{"compound": "La₆Al₂O", "space_group": "Fm-3m, No. 225", "system": "neutral La-on-Al antisite defect (LaAl), 36-atom simulation cell, with respect to the elemental phases", "method": "r²SCAN+SOC", "remark": "doubtful: it includes the strain energy of another functional's geometry", "E_form [eV]": 1.86}
{"compound": "Hf₃Te₂", "space_group": "I4/mmm, No. 139", "system": "B atom occupying a Te lattice site (BTe), dopant: B, 10%", "method": "HSE06 hybrid DFT", "density of electronic states g(E) within roughly 0.4 eV on either side of the Fermi level [states/eV per atom]": 0.368}
{"compound": "Mn₄ZnGaC₂", "space_group": "P-6m2, No. 187", "system": "neutral missing C atom (VC), 32-atom simulation cell, with respect to the elemental phases", "method": "PET-OMat-S (machine-learned potential)", "E_form [eV]": 1.34}
{"compound": "Pt5Au4", "space_group": "I4/mmm", "system": "(100) surface, 8.5 Å film", "method": "DFT-LDA", "density of electronic states g(E) within roughly 0.2 eV on either side of the Fermi level [states/eV per atom]": 1.202}
{"compound": "TiFeCoGa", "space_group": "F-43m", "system": "(110) surface, 8.1 Å film", "method": "r2SCAN meta-GGA", "remark": "doubtful", "computed band gap [eV]": 0.00}
{"compound": "CmCd₃O₄", "space_group": "Pm-3m, No. 221", "method": "WC", "total magnetic moment per atom [μB per atom]": 0.87}
{"compound": "L21 TiCu₂Al", "system": "Ni atom occupying an Al lattice site (NiAl), site fraction 1/8", "method": "HSE06 hybrid DFT", "substitution energy [eV]": 0.99}
{"compound": "Ga₂STe₂(100)", "space_group": "Imm2, No. 44", "system": "12.3-Å-thick slab", "method": "HSE06 hybrid DFT", "electron affinity χ [eV]": 3.66}
{"compound": "Fe2Ge", "space_group": "P-62m", "system": "(10-10) surface, 11.4 Å film", "method": "PET-OMat-S (machine-learned potential)", "surface formation energy [J m⁻²]": 1.62}
{"compound": "HfTi₅C₃N₃", "space_group": "P4mm, No. 99", "system": "neutral missing Hf atom (VHf), 48-atom simulation cell, with respect to the elemental phases", "method": "HSE06 hybrid DFT", "remark": "doubtful: it includes the strain energy of another functional's geometry", "E_form [eV]": 6.24}
{"compound": "niobium pentoxide", "space_group": "P-1, No. 2", "system": "Ga atom occupying a Nb lattice site (GaNb), site fraction 1/8", "method": "HSE06 hybrid DFT", "remark": "doubtful: it includes the strain energy of another functional's geometry", "substitution energy [eV]": 7.98}
{"compound": "Zn3Ta2O8", "space_group": "C2/c", "method": "r²SCAN+D3(BJ)-ATM", "ΔHf [eV per atom]": -2.45}